First-principles data

MoCo2Ni (Pmm2) | PET-OMat-S (machine-learned potential) (remark: without LO-TO splitting) | maximum zone-center phonon frequency (no LO-TO splitting): 253 cm⁻¹
AlBNSb (P3m1) | rev-vdW-DF2 (remark: without LO-TO splitting) | maximum zone-center phonon frequency (no LO-TO splitting): 831 cm⁻¹
ordered Hf$_{0.5}$Zr$_{0.5}$C (P4/mmm), -2.4% uniaxial strain along [001] | DFT-PBEsol (remark: without LO-TO splitting) | maximum zone-center phonon frequency (no LO-TO splitting): 608 cm⁻¹
HfTaNb$_2$C$_4$ (Cmmm) | MACE-MPA-0 (machine-learned potential) (remark: without LO-TO splitting) | maximum zone-center phonon frequency (no LO-TO splitting): 703 cm⁻¹